Computed values

DFT-r2SCAN run on oxygen-vacancy–fluorine complex near the interface of an amorphous La2O3 film on amorphous SiO2, z = 6.1 Å into amorphous La2O3, with z = 0 at interface 1 (remark: one site in one model; a metastable level in HSE06; includes a wider rearrangement of the stack; involves a charge at which the stack's own anions bond to each other; the same calculation in HSE06 missed its lab check) finished: transition level above valence band of amorphous La2O3 (+3/+2) = 0.97 eV